Calculated properties

| compound | symmetry | case | method | remark | result |
|---|---|---|---|---|---|
| zinc-blende AlAs | F-43m | Ti on Al's site, charge +1 | r2SCAN meta-GGA | such values missed their lab check; one k-point can split like atoms by about 0.3 eV | initial-state As 3d binding-energy shift from the perfect crystal (mean over 4 atoms 2.5 Å from the defect's centre) 0.46 eV |
| Aurivillius-phase SrBi2Ta2O9 | Cmc21 | Cr on Bi's site | r2SCAN meta-GGA | - | distance from the Cr atom to its nearest neighbour, O (charge +3) 1.57 Å; displacement of the Cr atom from the lattice site (charge +3) 0.93 Å; distance from the Cr atom to its nearest neighbour, O (charge 0) 1.85 Å; displacement of the Cr atom from the lattice site (charge 0) 0.52 Å; distance from the Cr atom to its nearest neighbour, O (charge -1) 1.97 Å; displacement of the Cr atom from the lattice site (charge -1) 0.95 Å |
| C-type Y2O3 | - | nearest-neighbor Zr_Y–F_O pair, charge -1, spin 1/2, on the Y site with 6 O at a mean 2.28 Å, about C1 symmetry, nucleus: Zr with 5 O at 2.07 to 2.44 Å, part of the defect, 3.94 Å from the atom with the most spin | PBEsol on HSE06 geometries | hardly checked against measurements for such a metal; the isotropic part lacks core polarization | axial ⁹¹Zr hyperfine coupling b (A∥ = a + 2b) -0.33 MHz |
| H3O⁺-mediated Ga–N bond hydrolysis in GaF2(H2O)–NHGa(OH)2(H2O) (GaN cluster model) in aqueous solution | - | 1 M etchant, +3 explicit H2O, hydrolytic cleavage | ωB97M-V/SMD//B3LYP-D4 | this method missed its lab check; the metal has fewer neighbors than in many solids, so may react far more easily than its film; the metal may hold too few waters; ωB97M-V's barriers on metals are below measured ones; forms with a further bridge, which can be much lower, were left out | Gibbs energy barrier at 25 °C (largest rise from the reactants or any minimum reached first) 79.8 kJ/mol; log10 of the Eyring rate per bond in s⁻¹ (25 °C, 1 mol/L of etchant) -1.2 |